First-principles data

compound, symmetry, method, birefringence magnitude, refractive index n
Y₂W₂O₇, I4₁/a, "HSE06, on the structure from r²SCAN+U, of the electrons alone, at long wavelengths", 0.024, 2.447
indium titanate, Pnma, "r²SCANh, of the electrons alone, at long wavelengths", 0.120, 2.159
Lu₆WO₁₂, R3̄, "r²SCAN, of the electrons alone, at long wavelengths", 0.046, 2.092
CuZn2AlSe4, I-42m, "r²SCANh, of the electrons alone, at long wavelengths", 0.006, 2.497